Computed values

MnNiSe3 [R-3, rhombohedral], (10-11) facet, 10.1 Å slab by PET-OMat-S (machine-learned potential) -> surface energy 0.58 J/m²
Ni3In [P63/mmc], (0001) surface, 8.3 Å film by MACE-MPA-0 (machine-learned potential) -> surface energy 1.53 J/m²
CrRh [P4/mmm, tetragonal], (110) facet, 5.5 Å slab by r²SCAN+rVV10 (remark: doubtful: it includes the strain energy of another functional's geometry) -> surface energy 2.15 J/m²
Ti3TaW4 [Cmm2], (100) surface, 6.3 Å film by MACE-MPA-0 (machine-learned potential) -> surface energy 2.75 J/m²
CeSI (cerium iodosulfide) [Pbca, orthorhombic], (001) facet, 3.7 Å slab by optPBE-vdW (remark: doubtful: it includes the strain energy of another functional's geometry) -> surface energy 0.58 J/m²
KVSe2 [P6_3/mmc, hexagonal], (11-20) facet, 5.2 Å slab by MACE-MPA-0+D3(BJ) (machine-learned potential) (remark: doubtful: the cells may differ in a second way, such as a distortion that only some of them made, so their differences needn't come from the stated change) -> surface energy 0.63 J/m²
AlB2-type tantalum diboride, (10-11) facet, 16.6 Å slab by rev-vdW-DF2 (remark: doubtful: it includes the strain energy of another functional's geometry) -> surface energy 1.87 J/m²
SnZn2Sb2 [I4cm, tetragonal], (100) facet, 12.5 Å slab by DFT-PBEsol -> surface energy 0.45 J/m²
In2F3 [C2/m, monoclinic], (110) facet, 8.2 Å slab by DFT-PBEsol -> surface energy 0.19 J/m²
Zn2NBr [Pna2_1, orthorhombic], (100) facet, 15.5 Å slab by SOGGA (remark: doubtful: it includes the strain energy of another functional's geometry) -> surface energy 0.68 J/m²
CaLaPt4In2 [P-6m2, hexagonal], (11-20) facet, 6.9 Å slab by HISS (remark: doubtful: it includes the strain energy of another functional's geometry) -> surface energy 1.10 J/m²
MgAc2O4 [I4/mmm, tetragonal], (100) facet, 3.9 Å slab by r²SCAN+D4 -> surface energy 1.07 J/m²
TiW3 [R-3m, rhombohedral], (0001) facet, 5.5 Å slab by PET-MAD-S 1.6 (machine-learned potential) -> surface energy 3.66 J/m²
NiSn3 [P6_3/m, hexagonal], (0001) facet, 5.9 Å slab by PET-OMat-S (machine-learned potential) -> surface energy 0.34 J/m²
Sc2Cu2Sn [P4/mbm, tetragonal], (100) facet, 7.1 Å slab by DFT-r2SCAN -> surface energy 1.48 J/m²
Sc2NiAs [Amm2], (010) surface, 5.5 Å film by DFT-HSE06 (remark: doubtful: it includes the strain energy of another functional's geometry) -> surface energy 1.70 J/m²
HfPtGe [P-62m, hexagonal], (10-10) facet, 17.4 Å slab by DFT-r2SCAN -> surface energy 2.20 J/m²
LaCoN3 [P-1, triclinic], (100) facet, 16.2 Å slab by BLYP (remark: doubtful: it includes the strain energy of another functional's geometry) -> surface energy 0.52 J/m²
V4CrMn [P4/mmm, tetragonal], (110) facet, 6.1 Å slab by MACE-MPA-0 (machine-learned potential) -> surface energy 2.73 J/m²
LiN3 (lithium azide) [R-3m, rhombohedral], (11-20) facet, 6.5 Å slab by DFT-PBEsol -> surface energy 0.14 J/m²
SrAgP [P6_3/mmc, hexagonal], (11-20) facet, 6.5 Å slab by PET-OMAD-S+D3(BJ) (machine-learned potential) -> surface energy 1.46 J/m²
Hf3C2N [P-3m1, trigonal], (10-10) facet, 8.4 Å slab by r²SCAN+SOC (remark: doubtful: it includes the strain energy of another functional's geometry) -> surface energy 4.09 J/m²
IrRhCoNi [R3m, rhombohedral], (11-20) facet, 6.6 Å slab by MACE-MPA-0 (machine-learned potential) -> surface energy 2.42 J/m²
ZrNH [F-43m, cubic], (110) facet, 8.8 Å slab by PET-MAD-S 1.6 (machine-learned potential) -> surface energy 1.59 J/m²